PET-OMAD-S (machine-learned potential) run on SnYLa₂N (P4/mmm, no. 123) finished: energy of formation = -1.03 eV per atom
PBEsol+DMFT run on Cr₂WTa (Fm3̄m, no. 225) finished: largest lasting moment of a d shell in the paramagnet = 0.151 μB, largest instantaneous moment of a d shell = 1.856 μB, mass enhancement of the quasiparticles = 1.171
r2SCAN+SOC run on ordered NbAs₀.₁₂₅P₀.₈₇₅ (Cmm2, no. 35), +1.6% biaxial strain in the (010) plane, other dimensions held finished: density of states within about 0.4 eV of the Fermi level = 0.244 states/eV per atom, energy relative to the unstrained cell = 10.65 meV/atom, mean in-plane stress, positive in tension = 6.338 GPa
r2SCAN+SOC run on Pb₃SnC₂Ge₂ (Pmm2, no. 25) finished: density of states within about 0.2 eV of the Fermi level = 0.238 states/eV per atom
PET-MAD-S 1.6 (machine-learned potential) run on B₃Al₂P₄As (R3m, no. 160) finished: bulk modulus = 108 GPa
GGA-PBEsol run on GaIr₂Y₂ (Immm, no. 71) finished: lowest optical phonon at the zone centre (negative if imaginary) = 85.17 cm⁻¹
GGA-PBEsol run on Ca₃BBiO₃ (P6₃/mmc, no. 194) finished: mean electronic relative permittivity = 6.078, long-wavelength refractive index (mean over directions) = 2.465, birefringence (extraordinary less ordinary index) = -0.159
PET-OMat-S (machine-learned potential) run on CdNi₅ (P4/mmm, no. 123) finished: lowest optical phonon at the zone centre (negative if imaginary) = 90.80 cm⁻¹